{"formula": "gas-phase dissociative electron attachment e⁻ + iPr-fmd → (CH3)2CHNCHNC(CH3)2 + H⁻", "case": "parent molecule: the neutral radical of the N,N'-diisopropylformamidinato ligand", "xc": "B2GP-PLYP-D3(BJ)//ωB97X-D3(BJ)", "remark": "not checked against measurements", "thermochemical threshold E_th(0 K) [eV]": 0.76}
{"formula": "clean (100) surface of TiN", "case": "(cyclopentadienyl)indium adsorbed, surface cell area 1.16 nm²", "xc": "r²SCAN+rVV10", "remark": "its electronic state is in doubt", "closest approach of the molecule's C to any surface Ti atom [Å]": 2.96, "total Bader charge of the adsorbed molecule [e]": -0.02}
{"formula": "gaseous benzotriazole⁻", "case": "doublet, anion of: benzotriazole", "xc": "ωB97X-D3(BJ)", "remark": "more diffuse functions might bind the anion more; the ion is at best metastable", "Hirshfeld q_min(CH) [e]": -0.15, "most positive Hirshfeld fragment charge of any CH unit [e]": -0.10, "minimum q_Hirshfeld over C atoms not bonded to H [e]": -0.04, "highest Hirshfeld atomic charge of any C without C–H bonds [e]": -0.02, "sum of Hirshfeld atomic charges in the NH group [e]": 0.04, "minimum q_Hirshfeld over N atoms not bonded to H [e]": -0.24}
{"formula": "amorphous HfO₂ surface bearing 6.7 OH groups per nm²", "case": "tetrakis(dimethylamido)hafnium adsorbed on a full inhibitor layer of butylphosphonic acid (bound by BuPO3H2 + OH* → PC4H10O3* + H2O; 3.3 per nm²), surface cell area 1.19 nm²", "xc": "transition-state theory on r²SCAN+rVV10", "remark": "not checked against measurements; one patch of a glass that a learned potential made; with estimated vibrations", "Arrhenius activation energy for molecular desorption (250 °C) [eV]": 0.67, "log10 of the prefactor of molecular desorption in s⁻¹ at 250 °C": 19.1, "log10 k_des (k_des in s⁻¹) for desorption of the intact molecule at 150 °C": 11.1, "log10 k_des (k_des in s⁻¹) for desorption of the intact molecule at 250 °C": 12.6}
{"formula": "a-InGaZnO (In:Ga:Zn = 3:2:1)", "case": "In atom (bonded to 6 O at 2.09 to 2.21 Å), defect-free, melt-quenched sample 1", "xc": "r2SCAN meta-GGA", "remark": "such values missed their lab check, which had only other elements; a learned potential made the glass; the sign means little, as η is near 1", "¹¹⁵In quadrupole coupling C_Q (eQV_zz/h) [MHz]": -85, "quadrupolar asymmetry parameter η_Q": 0.98}
{"formula": "free pair of neutral magnesium and cadmium atoms", "case": "lowest-lying state found, central collision (b = 0), energy in the centre-of-mass frame", "xc": "scalar-relativistic Hartree-Fock", "remark": "not checked against measurements", "turning-point distance for a collision energy of 1 eV [Å]": 2.537, "turning-point distance for a collision energy of 3 eV [Å]": 2.101, "turning-point distance for a collision energy of 10 eV [Å]": 1.633, "turning-point distance for a collision energy of 30 eV [Å]": 1.301, "turning-point distance for a collision energy of 100 eV [Å]": 1.010, "turning-point distance for a collision energy of 300 eV [Å]": 0.759}
{"formula": "single H₂O molecule on a suspended graphene membrane with one hydrogen-passivated pore (ten atoms of two fused rings removed, 8 edge sites, one H per site)", "case": "saddle-point configuration for penetration", "xc": "r²SCAN+rVV10", "out-of-plane distance of the mass center from the middle plane of the sheet [Å]": 0.83, "in-plane distance from the molecule's centre of mass to the defect centre [Å]": 0.23, "angle between the line from the molecule's O to the mean of its H and the normal that points away from the sheet [degrees]": 74, "net charge of the molecule from Bader analysis [e]": 0.01, "shortest distance from the molecule's H to the sheet's H [Å]": 1.90, "shortest O(molecule)–H(sheet) distance [Å]": 2.39}
{"formula": "gas-phase dissociative ionization e⁻ + ReO(NMe2) → ReO⁺ + NMe2 + 2 e⁻", "xc": "B2GP-PLYP-D3(BJ)//ωB97X-D3(BJ)", "remark": "not checked against measurements; a ground state's spin is unsure", "thermochemical threshold E_th(0 K) [eV]": 12.87}
{"formula": "gas-phase dissociative ionization e⁻ + TaCl3(OEt) → TaCl3⁺ + OEt + 2 e⁻", "xc": "PBE0-D3(BJ)//ωB97X-D3(BJ)", "remark": "not checked against measurements; a structure keeps a stray imaginary mode", "thermochemical threshold E_th(0 K) [eV]": 11.96}
{"formula": "rearranged OH-terminated amorphous InGaZnO₄ after adsorption of 6.9 HCl/nm²", "case": "reaction HCl(g) → HCl(surface, split or whole), 1.16 nm² supercell", "xc": "HSE06//r²SCAN+rVV10", "remark": "not checked against measurements; a rebuilt layer, which a real surface needn't reach; one patch of a glass that a learned potential made", "mean energy change of the reaction on going from zero to this coverage [eV]": -1.26, "mean ΔE_rxn from 5.2 nm⁻² up to this coverage [eV]": -1.29}
{"formula": "hexagonal Ru", "sg": "P6₃/mmc", "case": "gold as a solute on the (0001) face, close-packed A step with fourfold microfacet, stepped (011̄9) without reconstruction (A and B steps alternate, average terrace width 10.5 Å), substitutional Au_Ru in the surface layer at the step bottom, 8.1 Å of step per Au", "xc": "DFT (PBEsol)", "vertical distance above the unrelaxed step edge [Å]": -1.84, "lateral position relative to the bulk-terminated step edge (lower-terrace side positive) [Å]": 1.66, "d_min(Au-Ru) [Å]": 2.66}
{"formula": "SiO₂-capped Si₀.₇₅Ge₀.₂₅(001) pseudomorphically strained to silicon", "case": "O atom (bonded to 2 Si at 1.65 Å with an angle of 150°; 3.8 Å from the defect's centre; 0.2 Å into the Si0.75Ge0.25 from the interface) at interstitial H (charge +1; 3.8 Å into the Si0.75Ge0.25 from the interface) in a stack", "xc": "HSE06 ΔSCF", "remark": "atoms' shifts narrowly missed their lab check; one small model of the interface; the alloy is an ordered stand-in; includes this model's interface dipole", "O 1s CLS vs. mean BE inside defect-free a-SiO₂ [eV]": -0.78}